Computed values

ZnInAsTe (space group R3m, no. 160), (11-20) slab, 10.7 Å film by r²SCAN → γ_surf 0.46 J m-2
Ta3Nb4C3N4 (space group P3m1), O substituting for N (site 2 of 4), 25% O by r²SCAN → lattice parameter a 2.986 Å, cell parameter along the c axis 20.20 Å, mean dopant–neighbour distance over the 6 closest atoms 2.302 Å, relative variation of the volume per atom 0.307 %
nickel polonide (space group P63/mmc, no. 194), Ni-site Zn (Zn(Ni)), 1 in 16 by r²SCAN → D(E) averaged from about 0.4 eV below to about 0.4 eV above EF 0.606 states/eV per atom
Ag3Te2 (space group P-421m, no. 113) by MS-B86bl (remark: doubtful: it includes the strain energy of another functional's geometry) → formation enthalpy -0.06 eV atom⁻¹
Cs3RbBr4 (space group Cmmm), Se substituting for Br (next to 5 Cs and 1 Rb), 1 in 16 by GGA-PBEsol → net magnetic moment of the simulation cell (spin only) 1 μB
InAl4P4As (space group Imm2, no. 44), (1 0 0) slab, 7.9 Å film by GGA-PBEsol → γ_surf 0.86 J m-2
TiPt2Al4 (space group R-3m, no. 166), (11-20) slab, 10.7 Å film by PET-OMat-S (machine-learned potential) → γ_surf 1.44 J m-2
RbAlPH (space group P63mc, no. 186), (11-20) slab, 9.9 Å film by HLE17 → ionization energy 4.20 eV
In2Al3P4Sb (space group R3m, no. 160), (11-20) slab, 8.2 Å film by r²SCAN → ionization energy 5.35 eV
BiScTe3 (space group R3m), sheet, 2 layers by r2SCAN+D3(BJ) → mean NN distance 2.969 Å, height difference Δz between the highest and lowest atoms 17.38 Å, mean layer spacing 10.26 Å
Hf3C2Sb (space group P63/mmc, no. 194), neutral Sb antisite on the Hf site (Sb(Hf)) (3-fold site), 48-atom cell, from the pure elements by HSE06 (remark: doubtful: it includes the strain energy of another functional's geometry) → formation energy 5.05 eV
2H-YCuO2, (11-20) slab, 7.0 Å film by HISS → calculated energy gap 3.95 eV; vs lab value: bulk YCuO2 (phase not stated): optical gap = 3.5 eV
Ti4VGe3 (space group I4/mcm) by HSE12s → D(E) averaged from about 0.4 eV below to about 0.4 eV above EF 0.509 states/eV per atom
TiTaMnIr, (110)-oriented film, about 9 Å thick by r²SCAN (remark: doubtful) → D(E) averaged from about 0.2 eV below to about 0.2 eV above EF 0.622 states/eV per atom, degree of spin polarisation around EF -30.11 %, maximum local spin moment 2.406 μB
Fe2SSe (space group P4mm, no. 99), S-site Cl (Cl(S)), 1 in 8 by r2SCAN+rVV10 (remark: doubtful: the cells may be in different spin or electronic states, so their differences needn't come from the stated change) → mean dopant–neighbour distance over the 4 closest atoms 2.158 Å
LaPdGeN (space group P4/nmm, no. 129), N-site O (O(N)), 1 in 8 by r²SCAN → D(E) averaged from about 0.4 eV below to about 0.4 eV above EF 0.372 states/eV per atom
Sc2CF2 (space group P-3m1, no. 164), freestanding sheet, 1 layer by HSE12s → calculated energy gap 1.94 eV
Sc3Ta2NbC6 (space group C2/m, no. 12), (0 1 0) slab, 4.8 Å film by GGA-PBEsol → E_vac − EF 3.94 eV
Ti6CuTe2 (space group P-62m, no. 189), (10-10) slab, 12.2 Å film by HISS (remark: doubtful: it includes the strain energy of another functional's geometry) → γ_surf 1.58 J m-2
Mo3NiB3 (space group Cmcm, no. 63), Mo-site Ta (Ta(Mo)) (15-fold site), 1 in 18 by GGA-PBEsol → substitutional energy -0.65 eV
SrCoNi2 (space group R-3m, no. 166), (11-20) slab, 8.0 Å film by LDA → γ_surf 1.94 J m-2
rhombohedral indium monoselenide, Se-site Cu (Cu(Se)) (site 1 of 2), 1 in 14 by SevenNet-l3i5 (machine-learned potential) (remark: doubtful: it includes the strain energy of another functional's geometry) → substitutional energy 2.75 eV
WCo (space group R-3m), (11-20) surface, 5.4 Å film by PBEsol+SOC → D(E) averaged from about 0.2 eV below to about 0.2 eV above EF 1.352 states/eV per atom, maximum local spin moment 0.819 μB, magnitude of the largest atomic orbital magnetic moment 0.056 μB
HfTi4NbN6 (space group P3m1, no. 156), Ti-site Bi (Bi(Ti)) (site 1 of 4), 1 in 16 by r²SCAN (remark: doubtful: the cells may differ in a second way, such as a distortion that only some of them made, so their differences needn't come from the stated change) → D(E) averaged from about 0.4 eV below to about 0.4 eV above EF 0.400 states/eV per atom
Ce2Ru2Al (space group Cmce), (110) surface, 10.1 Å film by r²SCAN → E_vac − EF 3.18 eV
Si4CSn2Ge (space group P-4m2, no. 115) by GGA-PBEsol → V/N 20.5 A^3/atom
elpasolite Cs2KCuF6 by PBEsol+DMFT → maximum dynamically screened moment of a d shell in the paramagnetic state 1.796 μB, largest instantaneous d-shell magnetic moment 1.843 μB
ZnAl2GeN4 (space group I-42m, no. 121), Zn-site Bi (Bi(Zn)), 1 in 5 by OFR2 (remark: doubtful: it includes the strain energy of another functional's geometry) → substitutional energy 5.68 eV
HfZr5C5 (space group P-1, no. 2), neutral N interstitial defect (N(i)), 33-atom cell by HISS → D(E) averaged from about 0.4 eV below to about 0.4 eV above EF 0.181 states/eV per atom
YbAl2Ge2 (space group P-3m1, no. 164) by PET-OMat-S (machine-learned potential) (remark: doubtful: it relaxed to a cell whose proportions differ from the given one's by over 8%) → formation enthalpy -0.38 eV atom⁻¹
PdCuGaO4 (space group Imma, no. 74), Pd-site Co (Co(Pd)), 1 in 4 by r2SCAN+rVV10 → substitutional energy -2.05 eV
PtNi3Al4 (space group I4/mmm, no. 139), (1 0 0) slab, 10.3 Å film by HISS → E_vac − EF 4.96 eV